compound  space group  functional  remark  result
Sr3Hf2SnO9  P4/mmm  AM05  doubtful: it includes the strain energy of another functional's geometry  E_form -3.1 eV/atom
NiCu2Zn  P4/mmm, tetragonal  DFT (PBE)  -  electronic density of states near the Fermi level (within about 0.2 eV) 0.277 states/eV per atom; average Fermi velocity 6.363 10⁵ m/s